| Formula | Space group | Method | Result |
|---|---|---|---|
| Hf2Fe3Al | P63/mmc | DFT (r2SCAN) | DOS at E<sub>F</sub> with SOC 0.50 per eV per atom; cohesive energy with SOC 5.25 eV atom⁻¹ |
| β-uranium sesquinitride | - | DFT (r2SCAN) | DOS at E<sub>F</sub> with SOC 0.33 per eV per atom |